Compound  System  Method  Remark  Eb (>0 bound) vs. interstitial H at 5.5 Å in a-Al2O3, EF = E_VBM(GaAs) [eV]  EB for H relative to H_i 5.5 Å into a-Al2O3 (EF at GaAs midgap, EB > 0 bound) [eV]
an O vacancy with added H near the interface of Al2O3 on Ga-terminated GaAs(001)  0.1 Å into the amorphous Al2O3 from interface 1, the upper cation-terminated (001) face of GaAs against Al2O3  DFT-HSE06  one site in one model; includes a wider rearrangement of the stack; a lower structure may be missing; its depth differs with its charge; not checked against measurements  0.20  0.20